Calculated properties

compound, symmetry, system, theory, m_e* [mₑ]
GaTe, -, "2D form, biaxial in-plane strain ε = +1%", r2SCAN+rVV10, 0.28
hexagonal GaInO3, "P63/mmc, No. 194", -, r2SCAN meta-GGA, 0.22
MgZn3Te4, Pm, -, DFT (PBEsol), 0.10
orthorhombic Li3GeC2, "Imm2, No. 44", -, DFT (PBE), 0.80
rhombohedral Al2LaYO6, "R3, No. 146", -, LAK, 0.82
rhombohedral GaAlSc2O6, "R3, No. 146", -, PW91, 2.31
La3Ti2N3O4, I-4m2, "-1.5% uniaxial strain along [001], other dimensions held", DFT (PBE), 0.42
monoclinic TiZrN2O, "Cm, No. 8", -, DFT (PBEsol), 1.16
alpha-cristobalite GeO2, -, -, DFT (PBE), 0.47
trigonal HfSiO4, "P-3m1, No. 164", -, PBE+U, 1.02
orthorhombic Hf2CaO5, "Cmcm, No. 63", (001)-plane biaxial strain: +1.5%, DFT-LDA, 1.67
trigonal Sn2ZrHfS8, "P3m1, No. 156", -, PBE+D3(BJ), 0.63